Calculated properties

Formula & Case & Functional & Remark & ¹⁷O quadrupolar coupling constant C_Q [MHz] & η_Q \\
\hline
low-density a-InGaZnO4 (ρ = 4.75 g/cm³) & O atom (bonded to 2 Ga and 1 Zn at 1.80 to 1.95 Å), defect-free quenched configuration #3 & r2SCAN meta-GGA & such values missed their lab check; a learned potential made the glass & 5.75 & 0.14 \\